Simulation summary

DFT-r2SCAN gives orthorhombic Cs5Cd2Tl11 (Amm2) a G-modulus of 7.6 GPa, an E of 19.2 GPa, a Poisson's coefficient ν of 0.26, a density ρ of 7.39 g/cm^3, a hydrostatic bulk modulus of 13.1 GPa and an elastic anisotropy (universal index) of 0.47.

DFT-r2SCAN gives trigonal Ba4RhTi3O12 (P3m1) a G-modulus of 73.2 GPa, an E of 186 GPa, a Poisson's coefficient ν of 0.27, a density ρ of 6.18 g/cm^3, a hydrostatic bulk modulus of 133 GPa and an elastic anisotropy (universal index) of 0.19.

DFT-r2SCAN gives monoclinic LaY3O6 (C2) a G-modulus of 57.2 GPa, an E of 151 GPa, a Poisson's coefficient ν of 0.32, a density ρ of 5.28 g/cm^3, a hydrostatic bulk modulus of 139 GPa and an elastic anisotropy (universal index) of 0.11.

DFT-r2SCAN predicts that tetragonal InGe2TaO8 (I-4m2) has a G-modulus of 88.0 GPa, an E of 233 GPa, a Poisson's coefficient ν of 0.33, a density ρ of 6.91 g/cm^3, a hydrostatic bulk modulus of 220 GPa and an elastic anisotropy (universal index) of 1.0.

DFT-r2SCAN gives YTa2Ru2 (I4/mmm) a G-modulus of 44.2 GPa, an E of 122 GPa, a Poisson's coefficient ν of 0.38, a density ρ of 10.8 g/cm^3, a hydrostatic bulk modulus of 166 GPa and an elastic anisotropy (universal index) of 0.50.

r2SCAN+U gives orthorhombic sodium ferrate (Cmcm) a G-modulus of 20.0 GPa, an E of 52.2 GPa, a Poisson's coefficient ν of 0.31, a density ρ of 2.94 g/cm^3, a hydrostatic bulk modulus of 44.0 GPa and an elastic anisotropy (universal index) of 1.5.

DFT-r2SCAN predicts that hexagonal Mg3ReH7 (P63/mmc) has a G-modulus of 49.8 GPa, an E of 120 GPa, a Poisson's coefficient ν of 0.20, a density ρ of 4.16 g/cm^3, a hydrostatic bulk modulus of 66.1 GPa and an elastic anisotropy (universal index) of 0.19.

DFT-r2SCAN predicts that tetragonal Zr2RuPtBi2 (I-42d) has a G-modulus of 55.5 GPa, an E of 146 GPa, a Poisson's coefficient ν of 0.32, a density ρ of 11.1 g/cm^3, a hydrostatic bulk modulus of 135 GPa and an elastic anisotropy (universal index) of 0.01.